| Formula | Space group | observed | Functional | Shear elastic modulus [GPa] | Elastic modulus (E) [GPa] | ν | Density ρ [g/cm3] | Inverse volume compressibility [GPa] | A^U |
|---|---|---|---|---|---|---|---|---|---|
| Pr3CBr5 | P-1 | - | r2SCAN+rVV10 | 13.1 | 33.2 | 0.26 | 4.99 | 22.8 | 1.7 |
| rhombohedral Bi₁₆Te₃ | R3̄m | - | r2SCAN+rVV10 | 18.4 | 47.1 | 0.28 | 9.24 | 33.6 | 2.2 |
| monoclinic CrF₄ | C2/c | CrF4 (amorphous): density 2.89 g/cm³ | r2SCAN+U+rVV10 | 22.5 | 52.5 | 0.17 | 3.64 | 23.5 | 2.3 |
| Ca2IrSn2 | C2/m | - | r²SCAN | 28.6 | 74.2 | 0.30 | 6.66 | 61.0 | 0.14 |
| Au3P11 | Cm | - | r²SCAN | 42.8 | 106 | 0.24 | 5.58 | 66.7 | 0.65 |
| BaAu2Ga6 | P4/mmm | - | r²SCAN | 25.9 | 68.8 | 0.33 | 8.43 | 66.0 | 1.3 |
| hexagonal GaMnSm₃S₇ | P6₃ | - | r²SCAN | 34.9 | 88.4 | 0.27 | 5.12 | 62.9 | 0.35 |
| tetragonal CoYP | I4₁md | - | r²SCAN | 61.8 | 159 | 0.29 | 5.91 | 126 | 0.05 |
| monoclinic AlPt₂Sr₂ | C2/c | - | r²SCAN | 33.5 | 86.8 | 0.30 | 8.28 | 70.8 | 0.15 |
| orthorhombic PdRh₂La₂Si₃ | Amm2 | - | r²SCAN | 62.4 | 161 | 0.29 | 7.32 | 129 | 0.14 |
| monoclinic ZrMn₂O₆ | C2/m | - | r2SCAN+U | 97.9 | 252 | 0.29 | 5.04 | 195 | 1.1 |
| tetragonal Ga₂AuZr | P4/mmm | - | r²SCAN | 53.4 | 140 | 0.31 | 10.2 | 126 | 0.30 |
| orthorhombic In₄CuIrSc₂ | Amm2 | - | r²SCAN | 38.4 | 102 | 0.33 | 8.37 | 100 | 2.1 |
| Li2SrCeF8 | I-4 | - | r²SCAN | 25.2 | 67.3 | 0.34 | 4.17 | 68.0 | 0.72 |
| tetragonal AlHfRh₂ | I4/mmm | - | r²SCAN | 85.1 | 224 | 0.32 | 11.1 | 205 | 0.66 |
| tetragonal IrNiY₂B₂N₂ | P4̄m2 | - | r²SCAN | 113 | 286 | 0.27 | 8.25 | 209 | 0.28 |
| BaPtZn | P-6m2 | - | r²SCAN | 22.3 | 59.4 | 0.33 | 8.45 | 56.5 | 0.31 |
| CuCoAlO4 | P4122 | - | r2SCAN+U | 83.9 | 220 | 0.31 | 5.17 | 198 | 0.62 |
| hexagonal Ga₅NiY₃ | P6̄2m | - | r²SCAN | 64.9 | 157 | 0.21 | 6.51 | 90.5 | 0.33 |
| rhombohedral FeCoLa₂O₆ | R3̄ | - | r2SCAN+U | 82.4 | 214 | 0.30 | 7.01 | 179 | 0.23 |
| Mg3Rh2Pt | Cmmm | - | r²SCAN | 63.6 | 164 | 0.29 | 8.79 | 131 | 0.65 |
| triclinic Cd₃Ir₂H₁₂ | P1 | - | r²SCAN | 15.1 | 39.9 | 0.32 | 7.08 | 30.8 | 3.7 |
| tetragonal CoZrGe₂ | P4/nmm | - | r²SCAN | 84.2 | 204 | 0.21 | 7.59 | 118 | 0.42 |
| tetragonal Al₂GaAuCa | I4mm | - | r²SCAN | 43.5 | 111 | 0.27 | 6.09 | 80.8 | 0.19 |
| tetragonal Ag₃Pd₄Mn | I4/mmm | - | r²SCAN | 40.4 | 110 | 0.37 | 10.6 | 137 | 3.3 |
| orthorhombic SnScAuS₃ | Pnma | - | r²SCAN | 28.1 | 71.7 | 0.28 | 5.66 | 51.7 | 0.72 |
| NiCr2TiO6 | R3 | - | r2SCAN+U | 106 | 275 | 0.29 | 5.14 | 220 | 0.05 |
| triclinic WPaLi₂O₆ | P1̄ | - | r²SCAN | 63.9 | 165 | 0.29 | 7.43 | 131 | 0.64 |
| monoclinic Ga₂Zn₄Ti₃ | C2/m | - | r²SCAN | 87.1 | 211 | 0.21 | 6.70 | 122 | 0.05 |
| monoclinic Ta₄Cu₂O₁₁ | C2/c | - | r²SCAN | 44.4 | 124 | 0.39 | 8.18 | 192 | 7.8 |
| orthorhombic SnScCuS₃ | Cmc2₁ | - | r²SCAN | 31.5 | 76.7 | 0.22 | 4.39 | 44.3 | 0.72 |
| rhombohedral HfSc₃Ag₃Te₈ | R3̄m | - | r2SCAN+rVV10 | 18.5 | 49.5 | 0.34 | 6.59 | 50.4 | 1.4 |